With ωB97X-D3(BJ), we obtain for gaseous ZnCpCl⁻ (doublet, rearranged, anion of: chloro(cyclopentadienyl)zinc) a d_min(Zn–C) of 2.300 Å and a d(Zn–Cl) of 2.316 Å.
Calculations on the conversion of adsorbed CH3C(C)CH3 and adsorbed oxygen into adsorbed CH3C(C)CH2 and adsorbed OH on W(110) with r2SCAN+rVV10//rev-vdW-DF2 (remark: not checked against measurements) yield a ΔE_rxn (species adsorbed separately) of 0.53 eV.